Calculated properties

Zr(CN2)2 in Pbcn by r2SCAN+rVV10 => magnetic moment 0.00 μB/atom
BaIrO4 in P1 by r2SCAN => formation energy -1.58 eV/atom